DFT results

compound	space group	case	theory	remark	defect formation energy at mid-gap [eV]
Bi2Ti2O7 (bismuth pyrotitanate)	C2/m	Bi_Ti defect, in the growth limit that most favours this defect	r2SCAN with HSE06 band edges	further charges may be stable	0.86
2H-WS2	P63/mmc	As on W's site, in the growth that favours it most	r2SCAN+rVV10 with HSE06 band edges	-	2.86